First-principles data

Crystal & Method & Transition-state entropy at 298 K and 1 bar (relative to the separated reactants, singlet path, step 1 of 2) [J/(mol K)] & Zero-point contribution to the transition-state enthalpy (relative to the separated reactants, singlet path, step 1 of 2) [kJ/mol] \\
\hline
the gas-phase silylation Ir(C2H4)2Cp + SiH4 → Ir(C2H4)2(SiH3) + CpH & ωB97X-D3(BJ) & -153.1 & 4.9 \\